Computed values

- orthorhombic LiSbS₂ [Cmc2₁, no. 36]: r²SCAN+rVV10 calculated E_g (direct) 1.68 eV
- monoclinic CsSb₂F₇ [P2, no. 3], spin-unpolarized: r2SCAN calculated bandgap 4.83 eV
- tetragonal LiSn intermetallic [P4/mmm, no. 123]: PBEsol resistivity of a square wire of width 8 nm at 300 K 10.9 micro-ohm cm
- orthorhombic Sr₂TlN (strontium thallium nitride) [Cmcm, no. 63]: r²SCAN+rVV10, from the Fermi surface mean plasma frequency 2.73 eV
- rhombohedral AgAlS₂ (silver aluminum sulfide) [R3m, no. 160]: HSE06 calculated bandgap 2.73 eV; vs lab value: AgAlS2 (chalcopyrite, I-42d): band gap = 3.13 eV
- chalcopyrite AgGaSe₂: r²SCAN+rVV10 with independent particles and HSE06's gap, where absorption reaches 1 per μm photon energy at α = 1 × 10⁴ cm⁻¹ 1.59 eV
- cubic Hf₆Co₈Be₁₅ intermetallic [Fm3̄m, no. 225]: r2SCAN (remark: the magnetic order is undecided) maximum local magnetic moment 0.81 μ_B, saturation magnetisation μ_0M_s 0.00 T, spin polarization ratio at the Fermi energy (absolute value) 0.0 %, ferromagnetic stabilization energy relative to the lowest competing magnetic order -3 meV per magnetic atom
- Sr2Pd2Pt2P3 [I-4m2]: r2SCAN formation energy -1.04 eV per atom